DFT results

We ran rev-vdW-DF2 on the band of the Si-N stretch of NH bonded to Al and Si (mixed with the skeletal bend at Si bonded to three C and N; bend of NH bonded to three Al; one mode per cell) at the reacting site after the step N-H* + SiMe3(NMe2) → N-SiMe3* + HNMe2 on NH2/H-terminated AlN(10-10) (one NH2 on each surface Al, one H on each surface N) (lateral cell size 0.9 nm²) (remark: the product may have lower forms) and found that its ω_harm is 901 cm-1.
When the AlH(CH3)2Cl* + Ti(CH3)Cl2* → Al(CH3)2Cl* + TiH(CH3)Cl2* step on the (110) surface of Al3Ti with Al termination is calculated with optB88-vdW//rev-vdW-DF2 (remark: the same calculation in rev-vdW-DF2 missed its lab check; the program warned about an electronic state; only an estimate, as no saddle converged), the activation energy relative to the separately adsorbed reactants is 0.95 eV.
When the aqueous conversion of [MoO2(C2H3O2)(C2H4O2)(OH)(H2O)] (distorted octahedral, singlet, ligand bound by 2 carboxyl O, protonated at carboxyl O) to [MoO2(C2H3O2)(C2H4O2)(OH)] (octahedral, singlet, ligand bound by 3 carboxyl O, protonated at carboxyl O) (balanced by liquid water; ligand, in any protonation state: acetate) is calculated with r²SCAN-D4/SMD//B3LYP-D4 with no outer waters (remark: not checked against measurements), the standard free energy change ΔG° at 25 °C is -12.5 kJ/mol.
We ran rev-vdW-DF2//r²SCAN+rVV10 on the etch step (*O)3Si(CH3) + HF(g) + H2O(g) → (*O)2SiF(CH3) + *OH + H2O(g) (HF breaking the Si-O back bond, with H2O as the proton's relay) on amorphous SiO2 with 4.1 Si-CH3 per nm² (at the Si that starts bonded to O at 1.61, O at 1.64, O at 1.66 and C at 1.84 Å, whose 1.66 Å bond breaks, 1.45 nm² cell) (remark: r2SCAN+rVV10 missed its lab check on barriers; may include the release of crowding strain; one patch of a glass that a learned potential made; one site of one small amorphous model) and found that its activation barrier relative to the adsorbed reactants is 0.96 eV, its transition-state energy relative to the separated reactants is -0.12 eV and its ΔE‡_rev (adsorbed products → TS) is 2.12 eV.
We ran LAK on r²SCAN geometries on a Ga atom (bonded to 4 O; 3.22 Å from the defect) at interstitial H (charge -1; as H on metal; nearest metals Zn at 1.8 Å, In at 2.0 Å, Ga at 2.8 Å, Ga at 3.1 Å and In at 3.2 Å) in am-InGaZnO4 (remark: such values missed their lab check; a learned potential made the glass; usually not the lowest form at this charge) and found that its quadrupole interaction constant C_Q of the ⁷¹Ga nucleus is 18.9 MHz.
We ran r²SCAN-D4//rev-vdW-DF2 on gaseous ZnCl2 in the saturated vapor over solid ZnCl2 (framework structure, space group I-42d, 2 formula units per primitive cell) (remark: the same calculation in rev-vdW-DF2 missed its lab check on differences between like compounds; melting and decomposition are ignored) and found that its gas-phase mole fraction at the 1 Torr saturation temperature is 0.98.
When the P_{C}-V_{C} associate in 4H-SiC (4H polytype, charge 0, spin 1/2, on the hexagonal site of C and the quasi-cubic site of C, about Cs symmetry, nucleus: Si with 2 C at 1.95 Å, 1 P at 2.26 Å and 1 Si at 2.37 Å, 2.83 Å from the atom with the most spin) is calculated with DD-PBE0 on HSE06 geometries (remark: this charge is never the stable one; the isotropic part lacks core polarization), the ²⁹Si Fermi contact term is 6.63 MHz and the ²⁹Si anisotropic hyperfine parameter b (with A∥ = a + 2b) is -4.10 MHz.
When the negative-ion formation pathway Ta(OH) + e⁻ → OH⁻ + Ta in the gas phase is calculated with CCSD(T)//ωB97X-D3(BJ) (remark: not checked against measurements; includes a large, rough spin-orbit shift; spin-contaminated; an atom's spin-orbit lowering may be too small), the 0 K thermochemical threshold energy is 3.01 eV.
When the N_{O}-V_{O} associate in ZnO (minimum-energy configuration at every charge state) is calculated with HSE (remark: not checked against measurements), the thermodynamic transition level ε(+2/+1) relative to the valence band maximum at a hydrostatic volumetric strain of -1.5% is 0.542 eV, the thermodynamic transition level ε(+2/+1) relative to the valence band maximum at a hydrostatic volumetric strain of +1.5% is 0.611 eV, the ε(+2/+1) − E_VBM at -2% biaxial (001) strain is 0.560 eV, the ε(+2/+1) − E_VBM at +2% biaxial (001) strain is 0.613 eV, the CTL (+2/+1) from the valence band edge at -1% strain, [100] uniaxial loading, most favourable orientation is 0.582 eV and the CTL (+2/+1) from the valence band edge at +1% strain, [100] uniaxial loading, most favourable orientation is 0.579 eV.
We ran DFT-LDA on HfO2 (Pca2₁) doped with Si at 6.25% of the cation sublattice ((001)-oriented film at -1% biaxial strain, single Hf30Si2O64 special quasirandom structure) (remark: not checked against measurements) and found that its computed VBM–CBM gap (counting any defect levels) is 4.25 eV.
We ran GGA-PBEsol on FE-phase HfO2 (Pca21) with [La] = 6.25% of cation sites, compensating [V_O] = 1.56% of O sites and the dopants filling consecutive cation c-planes one by one (Hf30La2O63 cell at zero stress, coherent polarization reversal via the tetragonal structure) (remark: not checked against measurements; the tetragonal structure is distorted) and found that its energy barrier to polarisation reversal, ΔEb is 67.2 meV per formula unit, its energy of the switched state referenced to the as-built state, dopants staying on the same sites is 38.6 meV per formula unit and its c-axis spontaneous polarization, half the polarization change on switching is 50.5 μC cm⁻².
When an O atom (bonded to 1 In and 2 Ga; 2.65 Å from the defect) at an O vacancy holding two H (charge 0; as two H on metals; the missing O was bonded to 2 Ga and 1 Zn; nearest metals Ga at 1.7 Å, Zn at 2.0 Å, Ga at 2.0 Å, Ga at 3.1 Å and In at 3.4 Å) in amorphous mixed oxide of indium, gallium and zinc in the atomic proportions 1:3:2 is calculated with LAK on r²SCAN geometries (remark: such values missed their lab check; a learned potential made the glass), the nuclear quadrupole coupling constant C_Q of ¹⁷O is 5.02 MHz.
When a C atom (bonded to 2 C and N; one of 2 alike) of intact adsorbed benzotriazole on bare C54-TiSi2(001) (coverage 0.64 per nm²) is calculated with RPBE ΔSCF on r²SCAN+rVV10 geometries (remark: its lab check passed, but had no case like this; the thin slab distorts; the surface is metastable, as it has a lower form), the C 1s core-electron binding energy (CEBE) from EF on a scale anchored to one measured line is 285.62 eV.
We ran ωB97M-V//ωB97X-D3(BJ) on gaseous SnFBr3 (name: tribromofluorotin) and found that its bromine 4p content of the orbital vacated by vertical electron removal is 99 % and its root-mean-square (RMS) radius of the orbital from which the electron is removed in vertical ionization is 2.0 Å.
We ran HSE06 on r²SCAN geometries on an O atom (bonded to 2 In and 2 Zn; to 1 In and 3 Zn without the defect; 2.83 Å from the defect) at interstitial H (charge -1; as a hydroxyl; nearest metals Zn at 2.3 Å, Zn at 2.4 Å, Zn at 2.5 Å, In at 2.5 Å and Zn at 2.7 Å) in amorphous mixed oxide of indium, gallium and zinc in the atomic proportions 2:1:3 (remark: such values missed their lab check; a learned potential made the glass; it may ionize in a larger cell; metals trap two of the electrons, and in HSE06 such forms are almost never as stable as charge +1; includes a lasting rearrangement of the glass) and found that its nuclear quadrupole coupling constant C_Q of ¹⁷O is -2.75 MHz.
We ran LAK on r²SCAN geometries on the 28 Ga atoms in amorphous mixed oxide of indium, gallium and zinc in the atomic proportions 2:2:1 (defect-free, melt-quenched sample 3) (remark: such values missed their lab check; a learned potential made the glass) and found that its ⁷¹Ga C_Q magnitude averaged over all sites is 17.1 MHz, its site-averaged magnitude of the ⁷¹Ga NMR quadrupolar coupling C_Q (18 sites with 4 O in the first coordination shell) is 18.0 MHz and its site-averaged magnitude of the ⁷¹Ga NMR quadrupolar coupling C_Q (10 sites with 5 O in the first coordination shell) is 15.6 MHz.
When an anatase cell of 8 TiO2 units with 1 Al and 1 Sb occupying Ti positions (most stable configuration found, cell and ions fully relaxed, P-42m symmetry, ideal anatase axes (a ≤ b), single-domain response at fixed strain, T = 0 K) is calculated with r²SCAN+rVV10 with PBEsol's Born charges and ε∞ (remark: this method missed its lab check), the differential permittivity along b averaged over fields from −1 to +1 MV/cm is 37.3, the change in polarization along b on applying 1 MV/cm is 3.22 μC cm⁻² and the energy-storage density W at E = 1 MV/cm (E ∥ b) is 1.60 J/cm³.
When atomic Cl adsorbed on Mo(111) is calculated with detailed balance with unit sticking on rev-vdW-DF2 (remark: this method missed its lab check on binding energies), the log10 k_des(200 °C) in s⁻¹ is -32.6, the log10 k_des(300 °C) in s⁻¹ is -24.5 and the log10 k_des(400 °C) in s⁻¹ is -18.8.
When HfCp(NMe2)3 adsorbed on fluorinated monoclinic ZrO2(-111), with 18.0 F per nm² (adsorbed as the whole molecule, 0.75 per square nanometre) is calculated with r²SCAN+rVV10 (remark: the surface is metastable, as it has a lower form; a bond of the surface opens), the shortest N-Zr bond length between adsorbate and surface is 2.21 Å, the largest Hf-N bond length change upon adsorption is 0.308 Å, the largest Hf-C bond length change upon adsorption is -0.054 Å and the largest C-N bond length change upon adsorption is 0.050 Å.
We ran optB88-vdW//rev-vdW-DF2 on the reaction H2* + Cl* → HCl* + H* on Si-terminated IrSi(011) (axes b < a < c) (remark: not checked against measurements) and found that its reaction energy E_rxn, non-interacting separate adsorbates is 0.82 eV.
We ran harmonic transition-state theory on RPBE//rev-vdW-DF2 on AlClI2* dissociation to AlClI* + I* on the CoAl(110) surface exposing both Al and Co (remark: an adsorbate has partly split) and found that its 200 °C forward rate constant, log10(k/s⁻¹) is 11.2, its 300 °C forward rate constant, log10(k/s⁻¹) is 11.4 and its 400 °C forward rate constant, log10(k/s⁻¹) is 11.6.
When H adatom on Ir(111) precovered with 23.6 B atoms per nm² (simulation cell of 1.61 nm² in the surface plane) is calculated with rev-vdW-DF2 (remark: this method missed its lab check on clean surfaces; the search may have missed a lower arrangement of the layer; the clean surface's cell may differ in width), the change in adsorption energy relative to the clean surface (positive = weaker binding) is -0.26 eV.
When an isolated H⁰–V⁰ atom pair (lowest potential curve found, separated-atom asymptote set to zero) is calculated with scalar-relativistic r²SCAN (remark: not checked against measurements), the interaction energy at a separation of 0.05 Å is 4680.3 eV, the interaction energy at a separation of 0.07 Å is 2980.5 eV, the interaction energy at a separation of 0.1 Å is 1775.2 eV, the interaction energy at a separation of 0.125 Å is 1257.8 eV, the interaction energy at a separation of 0.15 Å is 939.5 eV and the interaction energy at a separation of 0.2 Å is 577.8 eV.
We ran r²SCAN+rVV10 on layered hexagonal AlN (constrained planar) with 16.7% of the cations replaced by Sc in complete columns along the c axis (Al40Sc8N48 supercell, cell shape and volume relaxed to zero stress) and found that its average QTAIM atomic charge of Al is 2.52 e, its average QTAIM atomic charge of Sc is 1.89 e and its average QTAIM atomic charge of N is -2.41 e.
We ran r²SCAN on the Σ3 (111)[1-10] symmetric tilt grain boundary in CsCl-type IrAl (0 K tensile test normal to the GB at fixed cross section, bicrystal model with 32 sites, 4.2 Å smallest width and 14 Å GB spacing, plane waves up to 450 eV, elongation relative to the clean bicrystal, tension positive) (remark: not fully relaxed) and found that its normal stress at 15.75% elongation is 20.3 GPa, its normal stress at 16.5% elongation is 19.4 GPa and its normal stress at 18% elongation is 20.2 GPa.
When the second transition structure along the aqueous reaction pathway for F⁻-mediated Ti–O scission in TiO2 modeled as a Ti(OH)2F-OTi(OH)3 cluster (3 further explicit waters, etchant at 1 mol/L, a path on which the metal first binds the new group; at this point: H transfer) is calculated with ωB97M-V/SMD//B3LYP-D4, the bond order (Wiberg) of the Ti–O linkage to the departing fragment is 0.58, the IAO-derived charge of the titanium center is 1.49 e and the partial charge on the leaving oxygen from intrinsic atomic orbital analysis is -0.85 e.
When RuO4 adsorbed on pristine amorphous HfO2 (lateral cell area: 1.19 nm²) is calculated with r²SCAN+rVV10 (remark: one patch of a glass that a learned potential made), the change in the cell's dipole moment on adsorption (positive if its positive end points outward) is -0.08 e Å, the ΔE_ZPE of adsorption is 0.03 eV and the harmonic-limit adsorption entropy at 250 °C, 1 bar is -174 J/(mol K).
We ran r²SCAN on interstitial fluorine (F_{i}) diffusion in Ru2Al3 (I4/mmm) (remark: not checked against measurements; the barrier differs much at the rougher settings that chose the path) and found that its diffusion barrier in the (001) plane without zero-point correction is 0.59 eV and its ZPE-corrected diffusion barrier in the (001) plane is 0.59 eV.
When wurtzite AlN with Sb on 8.33% of the cation sites (stress-free, one quasi-random Al44Sb4N48 cell, single domain) is calculated with HSE (remark: not checked against measurements), the elastic stiffness C11 is 354 GPa, the elastic stiffness C12 is 138 GPa, the elastic stiffness C13 is 100 GPa, the elastic stiffness C33 is 348 GPa and the elastic stiffness C44 is 94 GPa.
When the gas-phase dissociative ionization e⁻ + MoO2Cl(NMe2) → MoOCl(NMe2) + O⁺ + 2 e⁻ is calculated with ωB97M-V//ωB97X-D3(BJ) (remark: not checked against measurements; a ground state's spin is unsure), the 0 K thermochemical threshold energy is 20.07 eV.
We ran GGA-PBEsol on a suspended (111)-oriented film, 1.13 nm in thickness, of Pt (Fm-3m) (thickness of 5 atomic planes) and found that its relaxed interlayer spacing d_1,2 (layers numbered from the top) is 2.274 Å, its relaxed interlayer spacing d_2,3 (layers numbered from the top) is 2.237 Å and its relaxed interlayer spacing d_3,4 (layers numbered from the top) is 2.237 Å.
We ran PBE0-D3(BJ)//ωB97X-D3(BJ) on the gas-phase dissociative ionization e⁻ + Ti(NMe2)2(OH) → Ti(NMe2)2⁺ + OH + 2 e⁻ (remark: not checked against measurements) and found that its 0 K thermochemical threshold energy is 10.83 eV.